Computed values

Au2BrI, S substituting for I in a sheet, 1 in 9 by vdW-DF-cx (remark: doubtful) -> vacuum work function 4.72 eV
calcium triphosphide (CaP₃), (110) thin film, ≈11 Å thick, P → Sb substitution at the outermost P sites by rMS-RPBEl -> vacuum work function 4.20 eV
ScAgGa [Immm], (1 0 0) slab, film thickness 8.9 Å by HSE06 -> vacuum work function 4.32 eV
LaTa2Ru3 [P4/mmm], (110) surface, 6.6 Å film by r2SCAN -> vacuum work function 3.80 eV